DFT results

At the r2SCAN+rVV10 level, a shorted capacitor of polar (Pca21) Hf0.5Zr0.5O2 (001) between O-ended IrO2(100) electrodes (8 cation planes thick, ordered alloy, rutile IrO2 strained to fit the film, abrupt single-domain model, polarization counted from cubic fluorite, at the interface that the polarization points away from) (remark: not checked against measurements; the film became distorted at an interface; the film reconstructed here) shows a surface density of contacts between the film's O and the electrode's Ir of 7.6 per nm², a length of the shortest contact between oxygen in the film and iridium in the electrode of 1.87 Å, an interatomic distance averaged over O(film)···Ir(electrode) contacts of 1.95 Å, a surface density of contacts between the film's Zr and the electrode's O of 5.0 per nm², a length of the shortest contact between zirconium in the film and oxygen in the electrode of 2.13 Å and an interatomic distance averaged over Zr(film)···O(electrode) contacts of 2.35 Å.

At the r2SCAN+rVV10 level, the Ir(001)/P4mm-KNbO₃(001)/Ir(001) junction in short circuit (17 cation planes thick, ending in KO, fcc Ir strained to fit the film, abrupt single-domain model, at the interface that the polarization points toward) (remark: not checked against measurements) shows a surface density of contacts between the film's O and the electrode's Ir of 6.3 per nm², a length of the shortest contact between oxygen in the film and iridium in the electrode of 2.23 Å, an interatomic distance averaged over O(film)···Ir(electrode) contacts of 2.23 Å, a surface density of contacts between the film's K and the electrode's Ir of 31.7 per nm², a length of the shortest contact between potassium in the film and iridium in the electrode of 2.76 Å and an interatomic distance averaged over K(film)···Ir(electrode) contacts of 3.56 Å.

At the r2SCAN+rVV10 level, a short-circuited Ir(001)/Hf₀.₅Zr₀.₅O₂(001)/Ir(001) capacitor with the film in the ferroelectric Pca2_1 phase (8 cation planes thick, ordered alloy, fcc Ir strained to fit the film, abrupt single-domain model, polarization counted from cubic fluorite, at the interface that the polarization points toward) (remark: not checked against measurements; the electrode is strained by up to 7.4%; an electrode reconstructed) shows a surface density of contacts between the film's O and the electrode's Ir of 7.6 per nm², a length of the shortest contact between oxygen in the film and iridium in the electrode of 2.06 Å, an interatomic distance averaged over O(film)···Ir(electrode) contacts of 2.07 Å, a surface density of contacts between the film's Zr and the electrode's Ir of 15.1 per nm², a length of the shortest contact between zirconium in the film and iridium in the electrode of 2.86 Å and an interatomic distance averaged over Zr(film)···Ir(electrode) contacts of 3.02 Å.

According to r2SCAN+rVV10, an IrAl(001)/KNbO₃(001)/IrAl(001) capacitor (P4mm film, Ir-terminated electrodes) under short-circuit boundary conditions (17 cation planes thick, ending in KO, CsCl-type IrAl strained to fit the film, abrupt single-domain model, at the interface that the polarization points away from) (remark: not checked against measurements; the electrode is strained by up to 6.1%) has a surface density of contacts between the film's O and the electrode's Ir of 6.3 per nm², a length of the shortest contact between oxygen in the film and iridium in the electrode of 2.00 Å, an interatomic distance averaged over O(film)···Ir(electrode) contacts of 2.00 Å, a surface density of contacts between the film's K and the electrode's Ir of 31.7 per nm², a length of the shortest contact between potassium in the film and iridium in the electrode of 2.66 Å and an interatomic distance averaged over K(film)···Ir(electrode) contacts of 3.49 Å.